r2SCAN predicts that MgPdZn2Ga (space group Cmcm) has a Fermi-level DOS projected onto Pd 4d orbitals (per eV per Pd atom) of 0.12, a Fermi-level DOS projected onto Zn 3d orbitals (per eV per Zn atom) of 0.006, a Fermi-level DOS projected onto Ga 4s orbitals (per eV per Ga atom) of 0.054 and a Fermi-level DOS projected onto Ga 4p orbitals (per eV per Ga atom) of 0.46.
r2SCAN gives Y2Ir3Si (space group P6_3/mmc) an electronic DOS at the Fermi energy of 0.56 per eV per atom.
r²SCAN+rVV10 predicts that CsVOCl4 (space group C2) has an elastic constant C11 of 24.9 GPa, an elastic constant C12 of 8.8 GPa, an elastic constant C13 of 6.7 GPa, an elastic constant C22 of 15.9 GPa, an elastic constant C23 of 15.3 GPa and an elastic constant C33 of 26.6 GPa.
r2SCAN gives SrLa2O4 (space group Fd-3m) an energy offset between the first and second valence bands of 0.00 eV.